Q: What does transition-state theory on ωB97M-V//PBE0-D3(BJ) give for the gas-phase reaction BiH2(OMe) → BiH3 + HCHO (remark: not checked against measurements)?
A: The log10 of the first-order rate coefficient at the high-pressure limit, in s⁻¹, at 200 °C is -10.6, the log10 of the first-order rate coefficient at the high-pressure limit, in s⁻¹, at 300 °C is -6.4 and the log10 of the first-order rate coefficient at the high-pressure limit, in s⁻¹, at 400 °C is -3.5.